| crystal | symmetry | case | functional | calculated widest gap in the density of states around EF [eV] | calculated electronic gap between occupied and empty levels [eV] |
|---|---|---|---|---|---|
| Bi₂F₈Ni | - | nanosheet | BEEF-vdW | 1.295 | 1.295 |
| tetragonal tristrontium silicate | P4/ncc, no. 130 | point defect Ge_O (4-fold site), site fraction 1/20 | DD-RSH-CAM | 3.822 | 3.822 |